Simulation summary

RPBE predicts that an epitaxial Pd monolayer with the in-plane lattice constant of its Cu(100) substrate (remark: the added element's arrangement is assumed) has a work function Φ of 4.90 eV.

r2SCAN gives cleavage through a sheet of interstitial O in the (0001) plane of Ru (space group P63/mmc) (3.95 O per nm² or 1 per 4 primitive cells of the plane, neutral cell, cut between atomic planes 2.13 Å apart, with O on the relaxed surface after cleaving) a work function Φ (of the face with O) of 5.23 eV.